## C12H8N2O9P2VZn2 [P-1, no. 2]
r2SCAN+rVV10 results
mean Bader charge (O): -1.43 e

## ScIrAu2 [P4/mmm, no. 123]
r2SCAN results
mean Bader charge (Sc): 1.70 e
mean Bader charge (Ir): -0.68 e
mean Bader charge (Au): -0.51 e

## SnBiAs [C2/m, no. 12]
r2SCAN+rVV10 results
unscreened plasma energy of free electrons: 4.50 eV
least unscreened plasma energy over polarisations: 3.99 eV
lowest plasmon: 15.28 eV
sunlight absorbed by an opaque piece: 44 %
daylight through a 10 nm film: 18 %
width of hyperbolic range: 0.00 eV

## CaAgSb [Pnma, no. 62]
r2SCAN results
electrons per atom (filled shells, Ag 4d): 9.9
band centre from the valence band top (filled shells, Ag 4d): -5.42 eV
electrons per atom (filled shells, Sb 5s): 1.7
band centre from the valence band top (filled shells, Sb 5s): -9.97 eV
electrons per atom (filled shells, Sb 5p): 4.7
band centre from the valence band top (filled shells, Sb 5p): -2.90 eV

## Ba2CoF6 [Cmce, no. 64]
r2SCAN+U results
gap slope with pressure: -16.0 meV/GPa
calculated gap slope with log volume: 1.08 eV
calculated least direct gap slope with log volume: 0.99 eV
log moment slope with log volume: -0.01
hydrostatic bulk modulus: 67.3 GPa

## N2TeSe2 [C2/m, no. 12]
r2SCAN+rVV10 shifted to the HSE06 gap results
calculated onset above band gap: 0.57 eV
onset of direct absorption at 10 per μm: 1.56 eV
direct absorption at 589 nm: 34 per μm
efficiency of an ideal solar cell 0.5 μm thick by direct absorption: 16.8 %

## Ag4Sn2Se5 [R-3m]
r2SCAN+rVV10 results
interband ε2 (0.5 eV): 32
interband ε2 (0.75 eV): 22
interband ε2 (1 eV): 10
interband ε2 (1.25 eV): 5.7
interband ε2 (1.5 eV): 5.3
interband ε2 (2 eV): 9.0

## La3In [P63/mmc, no. 194]
r2SCAN results
shear modulus: 16.8 GPa
Young's modulus: 43.9 GPa
Poisson ratio: 0.30
density: 6.69 g/cm³
hydrostatic bulk modulus: 37.4 GPa
universal anisotropy index: 0.14

## TlNpS2F [P21/m]
r2SCAN+rVV10 results
magnetic moment: 0.60 μB per atom

## CsAcF4 [P4/mmm, no. 123]
r2SCAN results
electron mass (in the ab plane): 0.51 m_e
electron mass (along c): 0.66 m_e

## RaHBr [P4/nmm, no. 129]
r2SCAN with spin–orbit coupling results
valence spin splitting: 0.00 meV
valence spin splitting coefficient α: 0.00 eV Å
conduction spin splitting: 0.00 meV
conduction spin splitting coefficient α: 0.00 eV Å

## C16H17ClO6 [C2, no. 5]
r2SCAN+rVV10 results
electron effective mass: 9.40 electron masses